First-principles data

1. Cu in No. 225, Ti-S complex formed by replacing two Cu atoms with one Ti and one S, 108-site supercell, pair separation 3.35 Å, lattice-site separation 3.57 Å, 4 common host neighbors: PBEsol on rescaled r2SCAN geometries (remark: the same calculation in r2SCAN missed its lab check on indium's pairs in Cu and Ag) binding energy (positive if they attract) -0.131 eV